Co segregated at the fcc Cu Σ5 (210)[001] symmetric tilt GB, substituting for Cu, 1.17 solute atoms per nm² by r²SCAN (remark: the solute's site lies off the boundary plane) -> shortest cobalt-copper distance 2.46 Å, Bader-analysis charge state of the cobalt solute (negative = electrons gained) 0.24 e, normal expansion relative to the clean grain boundary 0.00 Å, magnetic moment of the Co impurity 1.89 Bohr magnetons
ZrO₂:(Sc,Ta) in the polar Pca2₁ phase, on 3.12% and 3.12% of cation sites respectively, stress-free, one quasi-random Zr30ScTaO64 cell, uniform polarization reversal with oxygen crossing the cation planes, through Pbcm by LDA (remark: the same calculation in r2SCAN+rVV10 missed its lab check; real films switch at far lower fields) -> intrinsic coercive field from the maximum slope of the switching path, forward 14.4 MV/cm, backward-switching intrinsic Ec, from the steepest gradient of the energy–polarization path 14.4 MV/cm
monoclinic hafnium oxide (space group P2₁/c, No. 14), La–vacancy complex (La_{Hf}–V_{O}), charge +2, spin 1/2, on the O site with 3 Hf at a mean 2.08 Å, about C1 symmetry, nucleus: O with 2 Hf at 1.98 to 2.17 Å and 1 La at 2.40 Å, 2.39 Å from the atom with the most spin by DD-PBE0 on HSE06 geometries -> ¹⁷O Fermi contact term -38.7 MHz, anisotropic ¹⁷O hyperfine coupling constant b (A∥ = a + 2b) -40.1 MHz, CQ(¹⁷O) -4.18 MHz, ∫(ρ↑ − ρ↓) dV over the atom's Voronoi cell 0.245 electrons
(101) face of α-cristobalite (SiO₂) bearing 4.9 single silanols (≡Si–OH) per square nanometre, reaction O-GaMe2* + H → O-GaMe(CH2)* + H2 (hydrogen abstraction by a radical; following O-H* + GaMe3 → O-GaMe2* + CH4; the grafted Ga is bonded to one O and one OH of the surface), 1.63 nm² cell by HSE06-D3(BJ)//r²SCAN+rVV10 -> calculated thin-slab band gap including surface states before the reaction 6.05 eV, slab HOMO energy vs. vacuum before reaction -7.37 eV, pre-reaction slab LUMO (vs. vacuum) -1.32 eV, calculated E_gap (thin slab, incl. surface states, TS) 3.20 eV, calculated thin-slab band gap including surface states after the reaction and removal of any gaseous product 3.86 eV, position of the slab's highest filled level on the vacuum scale following the reaction and release of any volatile product -6.48 eV
titanium (space group P6₃/mmc, No. 194), 1/3[1̄21̄0](101̄0) slip, under 2% compressive biaxial strain in the plane by LDA on r²SCAN geometries (remark: not checked against measurements; the true top may lie between two points) -> γus (normal relaxation only) 121 mJ/m²
CH₃NCH₂_ads on molybdenum (321) by optB88-vdW//rev-vdW-DF2 (remark: the same calculation in rev-vdW-DF2 missed its lab check on binding energies) -> harmonic-oscillator adsorption free energy at 10 Pa, 200 °C -1.28 eV, harmonic-oscillator adsorption free energy at 10 Pa, 300 °C -1.01 eV, harmonic-oscillator adsorption free energy at 10 Pa, 400 °C -0.75 eV
Zr₅Ge₃ (space group P6₃/mcm, No. 193), r2SCAN structure by LAK + Boltzmann transport with a constant mean free path (remark: the same calculation in r2SCAN missed its lab check) -> apparent charge-carrier density from the modulus of the mean Hall constant at 295 K 3.16 ×10²² cm⁻³, Hall mobility μH at 295 K per nanometer of mean free path 0.757 cm²/(V s)
a-InGaZnO₄ (low density, 5.53 g/cc), O atom (bonded to 1 In and 2 Ga; 3.69 Å from the defect) at an O vacancy (charge +2; the missing O was bonded to 2 In and 1 Zn; nearest metals In at 2.2 Å, In at 2.4 Å, Zn at 2.6 Å, Zn at 3.7 Å and Zn at 3.7 Å) by r²SCAN (remark: not checked against measurements; a learned potential made the glass; without the cell's charged background, about 0.2 eV higher per unit of positive charge; with the core hole its sign may differ) -> initial-state O 1s binding energy relative to the average for oxygen in the defect-free film -0.16 eV, initial-state O 1s core-level binding energy shift relative to the same atom in the defect-free structure -0.08 eV